Computed values

boron nitride (space group P6<sub>3</sub>mc), wurtzite-type, stretched along [10-10] with transverse and shear stresses relaxed to zero; r²SCAN; bond distance r_B–N (bond with the largest elongation, ε<sub>tensile</sub> = 0%): 1.561 Å; bond distance r_B–N (bond with the largest elongation, ε<sub>tensile</sub> = 1%): 1.573 Å; bond distance r_B–N (bond with the largest elongation, ε<sub>tensile</sub> = 2.5%): 1.593 Å; bond distance r_B–N (bond with the largest elongation, ε<sub>tensile</sub> = 5%): 1.632 Å; bond distance r_B–N (bond with the largest elongation, ε<sub>tensile</sub> = 7.5%): 1.677 Å; bond distance r_B–N (bond with the largest elongation, ε<sub>tensile</sub> = 8.8%): 1.709 Å